DFT results

* PdTeSe in P3m1, neutral Pd vacancy, 27-atom cell: PBEsol density of states within about 0.4 eV of the Fermi level 0.440 states/eV per atom
* trigonal AlNbN2 in P-3m1, neutral niobium antisite on the aluminum site (Nb_Al), 36-atom supercell, +2.4% in-plane biaxial strain, (0001)-oriented in the ordered crystal's frame: r²SCAN+D3(BJ)-ATM+SOC density of states within about 0.4 eV of the Fermi level 0.313 states/eV per atom
* orthorhombic BaCsI3(010) surface in Pnma, t_film = 10.5 Å: r2SCAN mean distance to the nearest neighbour 3.466 Å, distance between the film's outermost nuclei 8.997 Å, shortest distance between two atoms 3.305 Å
* Ga5AlN4As2 in P3m1, neutral As vacancy (next to 3 Al and 1 Ga), 36-atom cell, from the pure elements: MACE-MPA-0 (machine-learned potential) formation energy 0.49 eV